Calculated properties

neodymium metaborate (#60), window: 1350 1650
functional: DFT-r2SCAN
frequency of the strongest IR mode between 1350 and 1650 cm⁻¹: 1377 cm⁻¹
I_IR of the most intense line in the range 1350–1650 cm⁻¹: 2742 km/mol per formula unit
total IR intensity per unit volume between 1350 and 1650 cm⁻¹: 36.61 km/mol per Å³
fraction of the full-spectrum IR intensity in the strongest line between 1350 and 1650 cm⁻¹: 28 %
maximum zone-center phonon frequency without the nonanalytic correction: 1605 cm⁻¹